{"formula": "AsGeSi2", "sg": "P-3m1", "xc": "DFT-HSE06", "computed band gap [eV]": 0.92}
{"formula": "La2Ti2O5Se2", "sg": "I4/mmm", "xc": "DFT-HSE06", "net magnetic moment [μB per atom]": 0.00}